{"compound": "tetragonal Sr3BeN2O", "space_group": "P4/mmm, #123", "system": "Ga incorporated on the Be sublattice (Ga_{Be}), 1 in 4", "method": "DFT-r2SCAN", "lattice constant a [Å]": 3.782, "lattice constant c [Å]": 8.588, "mean distance from the doped site to its 2 nearest neighbours [Å]": 1.791, "change in volume per atom [%]": 2.130}